DFT results

* pristine Ru(0001), ordered monolayer of the amine C18H39N (R-NH2 → RNH2*, R = octadecyl), molecular coverage 3.97 nm⁻², 1 per periodic cell: rev-vdW-DF2 (remark: this kind of calculation missed its lab check) coating thickness t (highest atom of the surface before coating to highest atom of the monolayer, H ignored) 17.9 Å
* pristine Au(111), ordered monolayer of the phosphonic acid C11H26NO3P (R-PO(OH)2 → RPO3H* + ½ H2, R = 11-aminoundecyl), molecular coverage 3.92 nm⁻², 2 per periodic cell: rev-vdW-DF2 (remark: this kind of calculation missed its lab check; without the herringbone reconstruction) coating thickness t (highest atom of the surface before coating to highest atom of the monolayer, H ignored) 13.4 Å
* pristine Ta(110), ordered monolayer of the phosphonic acid C6H2F5O3P (R-PO(OH)2 → RPO3H* + ½ H2, R = pentafluorophenyl), molecular coverage 4.35 nm⁻², 2 per periodic cell: rev-vdW-DF2 (remark: this kind of calculation missed its lab check) coating thickness t (highest atom of the surface before coating to highest atom of the monolayer, H ignored) 8.8 Å
* pristine Al(111), ordered monolayer of the amine C8H19N (R-NH2 → RNH2*, R = octyl), molecular coverage 4.15 nm⁻², 2 per periodic cell: rev-vdW-DF2 (remark: this kind of calculation missed its lab check) coating thickness t (highest atom of the surface before coating to highest atom of the monolayer, H ignored) 10.0 Å